Calculated properties

formula, symmetry, functional, remark, mixing energy relative to WS2 and WSe2 in the R3m structure [meV per atom]
WSeS, Cm, HSE06+D3(BJ), doubtful: it includes the strain energy of another functional's geometry, 2.218